First-principles data

compound & system & theory & remark & result \\
\hline
freestanding Hf$_{0.5}$Zr$_{0.5}$O$_{2}$ membrane with (001) faces and 6 cation layers, derived from the monoclinic P21/c polymorph & alternating planes of hafnium and zirconium, uptake of 2 HCl per 27 Å² cell on each face & r²SCAN+rVV10 & not checked against measurements; sensitive to the arrangement of H & ECoN in cation layer 1 (numbered from the side with the higher vacuum level) 6.7; ECoN in cation layer 2 (numbered from the side with the higher vacuum level) 6.6; ECoN in cation layer 3 (numbered from the side with the higher vacuum level) 6.7; ECoN in cation layer 4 (numbered from the side with the higher vacuum level) 6.7; ECoN in cation layer 5 (numbered from the side with the higher vacuum level) 6.6; ECoN in cation layer 6 (numbered from the side with the higher vacuum level) 6.6 \\
a free-standing (100) film of 6 cation layers cut from polar orthorhombic (Pca21) ZrO2 & polar axis c, with 2 × (O added as a peroxide) on each face per 26 Å² cell & r²SCAN+rVV10 & not checked against measurements & cation layer 1 effective coordination number (layers numbered from the surface, mean of top and bottom) 6.5; cation layer 2 effective coordination number (layers numbered from the surface, mean of top and bottom) 6.3; cation layer 3 effective coordination number (layers numbered from the surface, mean of top and bottom) 6.6 \\
free-standing β-Ga$_{2}$O$_{3}$ (010) slab (C2/m phase) with 10 cation layers & indexed with a = 12.2 Å, b = 3.0 Å, c = 5.8 Å, coverage of 4 H$_{2}$O per 69 Å² on each surface & r²SCAN+rVV10 & not checked against measurements & cation layer 1 effective coordination number (layers numbered from the surface, mean of top and bottom) 4.4; cation layer 2 effective coordination number (layers numbered from the surface, mean of top and bottom) 4.9; cation layer 3 effective coordination number (layers numbered from the surface, mean of top and bottom) 4.9; cation layer 4 effective coordination number (layers numbered from the surface, mean of top and bottom) 4.9; cation layer 5 effective coordination number (layers numbered from the surface, mean of top and bottom) 4.9 \\
a free-standing (110) film of 6 cation layers cut from tetragonal (P42/nmc) HfO2 & indexed on a 3.6 × 3.6 × 5.2 Å cell, at -1.5% biaxial strain, bare & r²SCAN+rVV10 & not checked against measurements; it may have no barrier to the lower form; only metastable & cation layer 1 effective coordination number (layers numbered from the surface, mean of top and bottom) 4.9; cation layer 2 effective coordination number (layers numbered from the surface, mean of top and bottom) 6.5; cation layer 3 effective coordination number (layers numbered from the surface, mean of top and bottom) 6.9 \\
free-standing (110)-cut slab of CaF₂-type CeO$_{2}$ (Fm-3m) containing 8 cation planes & 4 H$_{2}$O adsorbed on each surface per 42 Å² cell & r²SCAN+rVV10 & not checked against measurements & cation layer 1 effective coordination number (layers numbered from the surface, mean of top and bottom) 7.3; cation layer 2 effective coordination number (layers numbered from the surface, mean of top and bottom) 7.7; cation layer 3 effective coordination number (layers numbered from the surface, mean of top and bottom) 8.0; cation layer 4 effective coordination number (layers numbered from the surface, mean of top and bottom) 7.9 \\
substrate-free brookite-type TiO$_{2}$ film ((001) orientation, 2 cation layers) & indices defined for lattice constants 9.2, 5.4, 5.1 Å, nothing adsorbed & r²SCAN+rVV10 & not checked against measurements; the film left that phase as it relaxed, and what it became depends on the search & cation layer 1 effective coordination number (layers numbered from the surface, mean of top and bottom) 4.2 \\